formula; space group; system; functional; remark; substitutional energy [eV]
LiPt7; Fm-3m; Ag(Pt) (next to 2 Li and 10 Pt), 1 in 28; DFT (PBE); -; 0.5
Ga2AlN3; Immm; Ti(Ga), 1 in 10; DFT (PBEsol); -; -2.0
GeSb2S4; R3m; Sn(Sb) (site 1 of 2), 1 in 8; r2SCAN+rVV10; doubtful: it includes the strain energy of another functional's geometry; -0.5
LaBC; I4mm; Lu substituting for La, 1 in 8; rev-vdW-DF2; -; -0.3